compound; space group; system; method; remark; result
α-quartz GeO2; P3121; (F_O + H_i) complex, charge 0, C1 symmetry; RPBE at r2SCAN's lattice; -; "bond length H-Ge (at the defect) 1.493 Å; bond length F-Ge (at the defect) 1.763 Å"
diamond-cubic Ge; -; (S_Ge + H_i) complex, at the measured lattice, charge +1, C3v symmetry; RPBE; the cell may be too small; "bond length H-Ge (at the defect, 64-site cell, one k-point) 1.532 Å; bond length S-H (at the defect, 64-site cell, one k-point) 2.142 Å"